DFT results

Crystal; Symmetry; System; Theory; Result
ordered Si1.5Ge1.5N4; R3, rhombohedral; -; PET-OMat-S+D3(BJ) (machine-learned potential); wavenumber of the lowest-lying optical phonon at the Brillouin zone centre (negative if imaginary) 167.8 cm⁻¹
LiCo6In3Sb3; P-6m2, hexagonal; -; SevenNet-0 (machine-learned potential); wavenumber of the lowest-lying optical phonon at the Brillouin zone centre (negative if imaginary) -33.11 cm⁻¹
Pd2Si; Fm-3m; +1% biaxial strain in the (001) plane; PET-OMat-S (machine-learned potential); wavenumber of the lowest-lying optical phonon at the Brillouin zone centre (negative if imaginary) 175.7 cm⁻¹
Bi3SbSe6; R3m, rhombohedral; -; SevenNet-0+D3(BJ) (machine-learned potential); wavenumber of the lowest-lying optical phonon at the Brillouin zone centre (negative if imaginary) 18.09 cm⁻¹
ordered Ge0.25Si0.75; P3m1, trigonal; biaxial ε∥ = +3%, (0001) plane; PBEsol; wavenumber of the lowest-lying optical phonon at the Brillouin zone centre (negative if imaginary) 82.69 cm⁻¹
NiSc; Pm-3m, cubic; biaxial ε∥ = -1.5%, (001) plane; PBEsol; wavenumber of the lowest-lying optical phonon at the Brillouin zone centre (negative if imaginary) 204.6 cm⁻¹
InGa5As2Sb4; P3m1, trigonal; -; PET-MAD-S 1.6 (machine-learned potential); wavenumber of the lowest-lying optical phonon at the Brillouin zone centre (negative if imaginary) 30.43 cm⁻¹
Al2NP; P-6m2; -; PBE+D3(BJ); wavenumber of the lowest-lying optical phonon at the Brillouin zone centre (negative if imaginary) -308.5 cm⁻¹
GeTi2O6; C222, orthorhombic; -; PBE; "wavenumber of the lowest-lying optical phonon at the Brillouin zone centre (negative if imaginary) -33.93 cm⁻¹; relative permittivity εr (electronic contribution, averaged over directions) 3.238; mean long-wavelength refractive index 1.800"
Sc3InN4; C2/m; at 3 GPa; PBE; "wavenumber of the lowest-lying optical phonon at the Brillouin zone centre (negative if imaginary) 133.4 cm⁻¹; relative permittivity εr (electronic contribution, averaged over directions) 9.630; mean long-wavelength refractive index 3.103"
δ′-LiAl3; -; -; r²SCAN+D3(BJ)-ATM; wavenumber of the lowest-lying optical phonon at the Brillouin zone centre (negative if imaginary) 231.7 cm⁻¹
ordered Sn0.5Ge0.5O; P4/nmm, tetragonal; biaxial ε∥ = +1.5%, (001) plane; LDA; wavenumber of the lowest-lying optical phonon at the Brillouin zone centre (negative if imaginary) -42.35 cm⁻¹
ordered Sn0.4Si0.6O2; C2, monoclinic; -; rigid-ion Morse (force field); wavenumber of the lowest-lying optical phonon at the Brillouin zone centre (negative if imaginary) 33.56 cm⁻¹
Ag3Cu9Sn4; Pm, monoclinic; -; SevenNet-l3i5 (machine-learned potential); wavenumber of the lowest-lying optical phonon at the Brillouin zone centre (negative if imaginary) 38.82 cm⁻¹
TaMnSi; P-62m, hexagonal; -; PET-OMat-S (machine-learned potential); wavenumber of the lowest-lying optical phonon at the Brillouin zone centre (negative if imaginary) 117.8 cm⁻¹
Sr2MnFeO6; P4/mmm, tetragonal; -; PET-OMat-S (machine-learned potential); wavenumber of the lowest-lying optical phonon at the Brillouin zone centre (negative if imaginary) 73.55 cm⁻¹
Na3BrI2; P-3m1, trigonal; biaxial ε∥ = +3%, (0001) plane; PBE; "wavenumber of the lowest-lying optical phonon at the Brillouin zone centre (negative if imaginary) 40.30 cm⁻¹; relative permittivity εr (electronic contribution, averaged over directions) 3.147"
ordered Si0.1Ge0.9; Imm2, orthorhombic; -; GFN1-xTB (tight binding); wavenumber of the lowest-lying optical phonon at the Brillouin zone centre (negative if imaginary) 55.52 cm⁻¹
HfSSe; P-3m1; at 4 GPa; LDA; wavenumber of the lowest-lying optical phonon at the Brillouin zone centre (negative if imaginary) 37.30 cm⁻¹
Ge5SiN8; R-3m; -; PET-MAD-S 1.6+D3(BJ) (machine-learned potential); wavenumber of the lowest-lying optical phonon at the Brillouin zone centre (negative if imaginary) 158.0 cm⁻¹
BiGeSbTe4; I-4m2; -; PET-OMAD-S (machine-learned potential); wavenumber of the lowest-lying optical phonon at the Brillouin zone centre (negative if imaginary) -82.37 cm⁻¹
WO3 (tungsten trioxide); Pm-3m, cubic; uniaxially strained by -1% along [001]; rev-vdW-DF2; wavenumber of the lowest-lying optical phonon at the Brillouin zone centre (negative if imaginary) -277.2 cm⁻¹
defect chalcopyrite zinc indium selenide; -; -; PBE; wavenumber of the lowest-lying optical phonon at the Brillouin zone centre (negative if imaginary) 64.87 cm⁻¹
Al3PAs2; P3m1, trigonal; at 4 gigapascals; PBEsol; "wavenumber of the lowest-lying optical phonon at the Brillouin zone centre (negative if imaginary) 59.59 cm⁻¹; relative permittivity εr (electronic contribution, averaged over directions) 8.944"